DFT results

Task: estimate the LDA result for a 2D sheet of ZrS2.
Answer: calculated electronic band gap 1.1 eV

Task: estimate the vdW-DF result for trigonal TaMoN2 (space group #164).
Answer: calculated electronic band gap 0.0 eV

Task: estimate the HSE result for the (11-20) trigonal ordered ZnS0.75Se0.25 surface (space group #156) (thickness t = 7.7 Å).
Answer: calculated electronic band gap 3.7 eV

Q: What does GGA-PBE give for trigonal SnSi2 (space group #156) (remark: doubtful: the gap is so narrow that the bands may be crossed or inverted)?
A: The calculated electronic band gap is 0.0 eV.